DFT results

TlNa2RbBr6 in R3, #146 by r2SCAN+rVV10 → cell volume per atom 32.6 Å3/atom
Y4SbAs2Se in P2/m, #10 by r2SCAN+rVV10 → ΔE_f -1.81 eV atom⁻¹